First-principles data

PBE+D3(BJ) run on PNbS4 (space group P-6m2) finished: E_f = -0.48 eV per atom